At the RPBE level, monoclinic niobium vanadium oxide NbV3O10 (P2_1, monoclinic) (compare: mixture) shows an electronic band gap from the Hammer–Hansen–Nørskov (RPBE) functional of 1.86 eV.
At the r²SCAN level, AlRuO3 (R32) shows a volume of 9.5 Å^3/atom.
At the r2SCAN+rVV10 level, orthorhombic B6 C1 Li1 (Amm2, orthorhombic) shows a bulk modulus B0 of 204 GPa.
According to r²SCAN, tetragonal intermetallic Y2Mg7Sn (P4/mmm, tetragonal) has a volume of 24.5 Å^3/atom.